Formula & System & Method & Remark & Result \\
\hline
amorphous indium gallium oxide with an atomic In:Ga ratio of 2:1 & In atom (bonded to 4 O at 2.02 to 2.21 Å), non-defective cell, melt-quench realization 1 & r2SCAN with semicore states & such values missed their lab check, which had only other elements; a learned potential made the glass & quadrupole coupling C_Q of ¹¹⁵In -403 MHz \\
amorphous InGaZnO4 of low density (4.75 g/cm³) & In atom (bonded to 5 O; 3.79 Å from the defect) at an O vacancy holding one H (charge -1; as H on metal; the missing O was bonded to 1 In, 2 Ga and 1 Zn; nearest metals Ga at 1.9 Å, Ga at 2.2 Å, In at 2.3 Å, Ga at 2.9 Å and Zn at 3.0 Å) & LAK on r2SCAN geometries & such values missed their lab check, which had only other elements; a learned potential made the glass; metals trap two of the electrons, and in HSE06 such forms are almost never as stable as charge +1 & quadrupole coupling C_Q of ¹¹⁵In 197 MHz \\
amorphous In-Ga-Zn-O (In:Ga:Zn = 3:1:1) & In atom (bonded to 5 O; 3.99 Å from the defect) at interstitial H (charge -1; as a hydroxyl; nearest metals Zn at 2.5 Å, Ga at 2.5 Å, Zn at 2.5 Å, In at 2.6 Å and In at 2.8 Å) & HSE06 on r2SCAN geometries & such values missed their lab check, which had only other elements; a learned potential made the glass; it may ionize in a larger cell; metals trap two of the electrons, and in HSE06 such forms are almost never as stable as charge +1; includes a lasting rearrangement of the glass & quadrupole coupling C_Q of ¹¹⁵In 218 MHz \\
amorphous In-Ga-Zn oxide (In:Ga:Zn = 3:1:2) & In atom (bonded to 5 O; 3.78 Å from the defect) at an O vacancy (charge +2; the missing O was bonded to 3 In; nearest metals In at 2.1 Å, In at 2.2 Å, In at 2.6 Å, In at 2.7 Å and Zn at 3.6 Å) & HSE06 on r2SCAN geometries & such values missed their lab check, which had only other elements; a learned potential made the glass; the sign means little, as η is near 1 & quadrupole coupling C_Q of ¹¹⁵In -88 MHz \\
In$_{2}$O$_{3}$ in the amorphous phase & In atom (bonded to 6 O; 2.44 Å from the defect) at interstitial H (charge +1; as a hydroxyl; nearest metals In at 2.4 Å, In at 2.4 Å, In at 2.8 Å, In at 2.9 Å and In at 3.3 Å) & HSE06 on r2SCAN geometries & such values missed their lab check, which had only other elements; a learned potential made the glass & quadrupole coupling C_Q of ¹¹⁵In -107 MHz \\
amorphous In-Ga-Zn oxide (In:Ga:Zn = 1:2:1) & In atom (bonded to 5 O at 2.06 to 2.16 Å), defect-free, quenched sample 2 & r2SCAN with semicore states & such values missed their lab check, which had only other elements; a learned potential made the glass & quadrupole coupling C_Q of ¹¹⁵In 172 MHz \\
amorphous In-Ga-Zn-O (In:Ga:Zn = 2:2:1) & In atom (bonded to 6 O; 2.67 Å from the defect) at interstitial H (charge -1; as a hydroxyl; nearest metals Ga at 2.3 Å, In at 2.6 Å, In at 2.7 Å, Ga at 2.7 Å and In at 2.9 Å) & r²SCAN & such values missed their lab check, which had only other elements; a learned potential made the glass; the structure isn't a minimum in HSE06; metals trap two of the electrons, and in HSE06 such forms are almost never as stable as charge +1 & quadrupole coupling C_Q of ¹¹⁵In 272 MHz; field-gradient asymmetry η 0.65 \\
amorphous In-Ga-Zn oxide (In:Ga:Zn = 10:1:1) & In atom (bonded to 6 O; 2.72 Å from the defect) at interstitial H (charge -1; as a hydroxyl; nearest metals In at 2.6 Å, Ga at 2.7 Å, In at 2.7 Å, In at 3.1 Å and Zn at 3.2 Å) & LAK on r2SCAN geometries & such values missed their lab check, which had only other elements; a learned potential made the glass; metals trap two of the electrons, and in HSE06 such forms are almost never as stable as charge +1; includes a lasting rearrangement of the glass; the sign means little, as η is near 1 & quadrupole coupling C_Q of ¹¹⁵In -114 MHz \\
amorphous In-Ga-Zn-O (In:Ga:Zn = 4:1:1) & In atom (neighbours O at 2.07, 2.09, 2.18 and 2.31 Å; H at 1.91 Å; nearest metal In at 3.33 Å; 1.91 Å from the defect) at interstitial H (charge -1; as H on metal; nearest metals In at 1.9 Å, In at 2.0 Å, Ga at 2.8 Å, In at 3.0 Å and In at 3.1 Å) & LAK on r2SCAN geometries & such values missed their lab check, which had only other elements; a learned potential made the glass; usually not the lowest form at this charge & quadrupole coupling C_Q of ¹¹⁵In 166 MHz; field-gradient asymmetry η 0.87 \\
amorphous indium zinc oxide with an atomic In:Zn ratio of 1:1 & In atom (bonded to 6 O; 3.90 Å from the defect) at interstitial H (charge +1; as a hydroxyl; nearest metals Zn at 2.4 Å, Zn at 2.6 Å, In at 2.6 Å, In at 2.8 Å and In at 3.0 Å) & r²SCAN & such values missed their lab check, which had only other elements; a learned potential made the glass & quadrupole coupling C_Q of ¹¹⁵In 118 MHz; field-gradient asymmetry η 0.11 \\
amorphous In-Ga-Zn-O (In:Ga:Zn = 5:1:3) & In atom (bonded to 5 O; to 6 O without the defect; 2.52 Å from the defect) at an O vacancy (charge 0; the missing O was bonded to 3 In; nearest metals In at 2.0 Å, Zn at 2.2 Å, In at 2.4 Å, In at 2.5 Å and In at 2.9 Å) & r²SCAN & such values missed their lab check, which had only other elements; a learned potential made the glass; the structure isn't a minimum in HSE06; it may ionize in a larger cell & quadrupole coupling C_Q of ¹¹⁵In 158 MHz; field-gradient asymmetry η 0.89 \\
amorphous In-Ga-Zn-O (In:Ga:Zn = 4:2:3) & In atom (bonded to 5 O at 2.11 to 2.19 Å), non-defective cell, melt-quench realization 5 & LAK on r2SCAN geometries & such values missed their lab check, which had only other elements; a learned potential made the glass & quadrupole coupling C_Q of ¹¹⁵In 192 MHz \\
amorphous indium zinc oxide with an atomic In:Zn ratio of 2:1 & In atom (bonded to 4 O; 3.65 Å from the defect) at interstitial H (charge -1; as H on metal; nearest metals In at 1.8 Å, In at 1.9 Å, Zn at 2.9 Å, In at 3.0 Å and Zn at 3.4 Å) & r²SCAN & such values missed their lab check, which had only other elements; a learned potential made the glass; usually not the lowest form at this charge & quadrupole coupling C_Q of ¹¹⁵In -205 MHz; field-gradient asymmetry η 0.25 \\
amorphous In-Ga-Zn-O (In:Ga:Zn = 1:3:2) & In atom (bonded to 5 O; 2.66 Å from the defect) at interstitial H (charge +1; as a hydroxyl; nearest metals Zn at 2.4 Å, Zn at 2.5 Å, Ga at 2.6 Å, Zn at 2.7 Å and In at 2.7 Å) & HSE06 on r2SCAN geometries & such values missed their lab check, which had only other elements; a learned potential made the glass & quadrupole coupling C_Q of ¹¹⁵In -285 MHz \\
amorphous In-Ga-Zn oxide (In:Ga:Zn = 1:3:6) & In atom (bonded to 6 O at 2.12 to 2.36 Å), defect-free, quenched sample 3 & LAK on r2SCAN geometries & such values missed their lab check, which had only other elements; a learned potential made the glass & quadrupole coupling C_Q of ¹¹⁵In -175 MHz \\
amorphous In-Ga-Zn-O (In:Ga:Zn = 2:1:2) & In atom (bonded to 6 O; 3.40 Å from the defect) at interstitial H (charge +1; as a hydroxyl; nearest metals Zn at 2.5 Å, Zn at 2.6 Å, In at 2.8 Å, Zn at 2.9 Å and Zn at 3.0 Å) & LAK on r2SCAN geometries & such values missed their lab check, which had only other elements; a learned potential made the glass & quadrupole coupling C_Q of ¹¹⁵In -161 MHz \\